| Crystal | Space group | Theory | Atomic volume [Å³/atom] |
|---|---|---|---|
| Cu2Al2Se3S | C2 | r2SCAN meta-GGA | 20.7 |
| Ga₂BiAs | I4̄2d | r2SCAN+rVV10 | 26.6 |